First-principles data

Formula; Symmetry; Case; Method; Remark; Result
amorphous SiO2 surface with 1.4 free OH/nm²; -; "etch step (*O)2SiF2 + H2O(g) → (*O)SiF2(OH) + *OH (H2O breaking the Si-O back bond; once the site has reacted with 1 HF), Si site, starting coordination 2 F (1.58, 1.58 Å) + 2 O (1.59, 1.61 Å), rupture of the 1.61 Å bond, lateral cell area 1.45 nm²"; transition-state theory on HSE06-D3(BJ)//r2SCAN+rVV10 with a ωB97M-V cluster correction; "r2SCAN+rVV10 missed its lab check on barriers; one patch of a glass that a learned potential made; one site of one small amorphous model; the surface is metastable, as it has a lower form"; "log10 of the rate of crossing the barrier in s⁻¹ (from the gas at 1 Torr, per free site, 25 °C) -12.3; log10 of the rate of crossing the barrier in s⁻¹ (from the gas at 1 Torr, per free site, 250 °C) -6.3; log10 of the rate of crossing the barrier in s⁻¹ (from the gas at 1 Torr, per free site, 600 °C) -3.0; log10 of the rate constant of crossing the barrier in s⁻¹ (from the adsorbed state, 25 °C) -8.7; log10 of the rate constant of crossing the barrier in s⁻¹ (from the adsorbed state, 250 °C) 0.2; log10 of the rate constant of crossing the barrier in s⁻¹ (from the adsorbed state, 600 °C) 4.9"
substitutional N on the O site in amorphous Ga-Zn-O (Ga:Zn = 1:1); -; -; HSE06 (relaxed in HSE06); "a learned potential made the glass; not checked against measurements, and a related check on crystals missed"; "standard deviation over sites of the transition level (+1/-1) 0.30 eV; standard deviation over sites of the transition level (+1/0) 0.41 eV; standard deviation over sites of the transition level (0/-1) 0.28 eV; standard deviation over sites of the transition level above valence band (+1/-1) 0.26 eV; standard deviation over sites of the transition level above valence band (+1/0) 0.35 eV; standard deviation over sites of the transition level above valence band (0/-1) 0.29 eV"
fluorinated (-111) surface of monoclinic HfO2 with 18.3 fluorine atoms per square nanometer; -; one impact of a neutral 25 eV Ne atom, incident at 0° to the surface normal, trajectory 1.14 Å from F (height 1.0 Å above the top) and 1.30 Å from Hf (depth 0.5 Å below the top), 0 K slab; r2SCAN; "not checked against measurements; one trajectory, not a mean"; lasting energy change (of the relaxed slab holding the Ne and whatever left it, at rest, over the untouched slab and the free projectile) 2.74 eV
non-centrosymmetric orthorhombic Pca21 ZrO2 co-substituted with N on 1.56% of the anion positions and Cl on 1.56% of the anion positions; -; σ = 0, Zr32O62NCl supercell; LDA; not checked against measurements; "Hill bulk modulus 219 GPa; Hill shear modulus 107 GPa"
chd adsorbed on Ir(111) precovered with 1.9 (Cp) per nm²; -; 1.61 nm² cell, chd: 1,3-cyclohexadiene; r2SCAN+rVV10//rev-vdW-DF2; "the same calculation in rev-vdW-DF2 missed its lab check on clean surfaces; the layer has a lower arrangement that the search missed"; adsorption energy (negative if bound) -2.56 eV
Rh(CH2CHCH2)(CO)2* → Rh(CH2CHCH2)(CO)* + CO* on H-precovered (7.9 nm⁻²) Al/Rh-terminated RhAl(110); -; surface cell area 1.01 nm²; r2SCAN+rVV10//rev-vdW-DF2; the same calculation in rev-vdW-DF2 missed its lab check on clean surfaces' barriers; "activation barrier from the adsorbed reactant 0.44 eV; energy of the transition state relative to the gas-phase reactant -2.14 eV; energy of the transition state less that on the clean surface, both relative to the gas 0.91 eV"
Sc(Me-amd)Cp2 adsorbed on Al/Sc-terminated Al3Sc(111) precovered with 2.0 Me-amd per nm²; -; 2.03 nm² cell, Me-amd: N,N'-dimethylacetamidinate; optB88-vdW//rev-vdW-DF2; "the same calculation in rev-vdW-DF2 missed its lab check on clean surfaces; it binds differently on the clean surface"; change in adsorption energy from the clean surface (positive if weaker) 0.21 eV
surface reaction WOCl4_ad → WCl4_ad + O_ad on Si-terminated WSi2(112) (tetragonal phase) in the presence of 18.5 coadsorbed W per nm²; -; surface cell area 1.24 nm²; rev-vdW-DF2; "this method missed its lab check on clean surfaces' barriers; the barrier may be far too high, as the path may not begin at the reactant's lowest pose; the saddle has no imaginary mode on a rigid slab; the layer is metastable; further bonds break past the saddle"; energy of the transition state relative to the gas-phase reactant -6.54 eV
TiSi; Pnma, orthorhombic; point defect Mo_Si; r2SCAN; -; "Bader charge of Mo -0.85 e; magnetic moment of Mo 0 μB; relaxation volume 7.3 Å³; shortest Mo-Ti distance 2.49 Å; shortest Mo-Si distance 2.53 Å"
amorphous oxide with a metal composition of In:Ga:Zn = 1:4:1; -; "O atom (neighbours Ga at 1.90 Å (which has 4 O), Ga at 1.99 Å (5 O), In at 2.14 Å (6 O), In at 2.60 Å (5 O); 2.51 Å from the defect) at an O vacancy (charge 0; the missing O was bonded to 1 In and 2 Ga; nearest metals Ga at 1.3 Å, In at 1.9 Å, Ga at 2.0 Å, Zn at 3.3 Å and Ga at 3.4 Å)"; HSE06 on r2SCAN geometries; "such values missed their lab check; a learned potential made the glass"; "quadrupole coupling C_Q of ¹⁷O 3.51 MHz; field-gradient asymmetry η 0.46"
(0001) face of β-Si3N4 bearing 6.0 NH2 and 6.0 NH per 100 Å²; -; "reaction N-H* + N-Ta(NMe2)4* → (N)2Ta(NMe2)3* + HNMe2 (later ligand exchange; following N-H* + Ta(NMe2)5 → N-Ta(NMe2)4* + HNMe2; the grafted Ta is bonded to one NH of the surface), 1.50 nm² supercell"; r2SCAN+rVV10; may be largely strain; zero-point correction to the reaction energy (to the separated products) -0.04 eV
GaN; -; B_Ga-N_i, charge +3, Cs symmetry, local vibrational mode: the 6th highest of 13; r2SCAN; may lie within the host's longitudinal optical band; "share of the mode's kinetic energy (on the defect's N) 0.54; share of the mode's kinetic energy (on an N 1.45 Å from the defect's B) 0.17; share of the mode's kinetic energy (on an N 1.46 Å from the defect's B) 0.09; share of the mode's kinetic energy (on an N 1.32 Å from the defect's N, the higher in share of 2 such) 0.05; share of the mode's kinetic energy (on an N 1.32 Å from the defect's N, the lower in share of 2 such) 0.05; share of the mode's kinetic energy (on the defect's B) 0.02"
a-In-Zn-O (cation ratio In:Zn = 5:1); -; Zn atom (bonded to 5 O at 1.92 to 2.14 Å), undefected host, quenched structure no. 7; r2SCAN; "such values missed their lab check; a learned potential made the glass; the sign means little, as η is near 1"; "quadrupole coupling C_Q of ⁶⁷Zn -22.4 MHz; field-gradient asymmetry η 0.95"
wurtzite Ga0.67Sc0.33N(0001) film sandwiched between C-terminated TiC(111) electrodes under short-circuit conditions; -; single-domain film 8 cation planes thick, less abundant cation ordered in zigzag chains, TiC in the rock-salt structure strained to match the film; LDA on r2SCAN+rVV10 geometries; "not checked against measurements; the electrode is strained by up to 6.3%; an electrode reconstructed; an interface reacted"; out-of-plane electric field in the film (negative if it opposes the polarization) 0.6 MV/cm
SiH3SiHSiH3 on Si-terminated C54 TiSi2(111) with preadsorbed CH3 (10.3 nm⁻²); -; surface cell area 1.36 nm²; optB88-vdW//rev-vdW-DF2; "the same calculation in rev-vdW-DF2 missed its lab check on clean surfaces; the surface itself rearranges; the layer has a lower arrangement that the search missed; may include a further rebuilding of the surface; it binds differently on the clean surface"; change in adsorption energy from the clean surface (positive if weaker) 1.58 eV
bare zinc-blende ZnS(110); -; "etch step *SH + *SH → *S + H2S(g) (H2S forming from SH and a neighbouring SH; once the site has reacted with 2 HBr), 1.22 nm² surface cell"; rev-vdW-DF2//r2SCAN+rVV10; "not checked against measurements; a better way to the gas may need less"; desorption energy of the gaseous product 0.93 eV